The reaction [C2H3O2]* + HfI4 → I* + [C2H3O2]HfI3 at a full inhibitor layer of acetic acid (bound by AcOH + NH2* → C2H3O2* + NH3; 4.3 per nm²), less one molecule per cell, on amorphous Si₃N₄ with 4.3×10¹⁴ cm⁻² NH₂ and 4.3×10¹⁴ cm⁻² NH (1.16 nm² cell) was studied in r²SCAN+rVV10 (remark: one patch of a glass that a learned potential made; the slab has a lower form), where its qB(reacting Si, TS) from Bader charge analysis equals 2.95 e, its qB(reacting O, TS) from Bader charge analysis equals -1.31 e, its qB(reacting Hf, TS) from Bader charge analysis equals 2.23 e and its qB(reacting I, TS) from Bader charge analysis equals -0.48 e. Within r²SCAN+rVV10, the etch step (*O)3Si(OH) + HF(g) + HF(g) → (*O)2SiF(OH) + *OH + HF(g) (HF breaking the Si-O back bond, with a second HF as the proton's relay) on amorphous SiO₂ surface with 4.1 OH nm⁻² (at a site where one Si atom starts bonded to O at 1.59, O at 1.61, O at 1.64, O at 1.65 Å, 1.45 nm² cell) (remark: one patch of a glass that a learned potential made; one site of one small amorphous model; the saddle covers only part of the step; the surface is metastable, as it has a lower form) is found to have a Bader charge of the reacting Si atom in the activated complex of 3.34 e and a Bader charge of the reacting O atom in the activated complex of -1.60 e. Within r²SCAN+rVV10, the reaction F* + SiF3* → SiF4 (ligand's removal by a reducing agent's fragment; following SiF4 → SiF3* + F*; the grafted Si is bonded to three Ru of the surface) on adsorbate-free Ru(0001) (1.01 nm² cell) is found to have a net charge of the reacting Si atom from Bader analysis of the transition state of 2.49 e. Within r²SCAN+rVV10, the reaction NH3(g) + H* → NH2* + H2(g) (exchange with a surface group; the two bonds swap partners) at a surface Si atom at a step's edge on H-passivated 4H-SiC(0001̄) surface with bilayer steps (2.62 nm² cell) is found to have a net charge of the reacting Si atom from Bader analysis of the transition state of 2.89 e and a net charge of the reacting N atom from Bader analysis of the transition state of -1.38 e. The reaction O-[C3H9Si]* + MoO2Cl2 → O-MoOCl2(O[C3H9Si])* at a full inhibitor layer of (dimethylamino)trimethylsilane (bound by SiMe3(NMe2) + H* → SiC3H9* + C2H7N; 3.4 per nm²), less one molecule per cell, on amorphous TiO2 with 4.1 OH per nm² (1.46 nm² cell) was studied in r²SCAN+rVV10 (remark: one patch of a glass that a learned potential made), where its qB(reacting Si, TS) from Bader charge analysis equals 2.97 e and its qB(reacting Mo, TS) from Bader charge analysis equals 2.59 e.